Simulation summary

SnGe8C3 [Pmm2] / r2SCAN / density of states within about 0.4 eV of the Fermi level 0.164 states/eV per atom
BeCuAs [R-3m] / HSE06 / calculated smallest direct gap 2.085 eV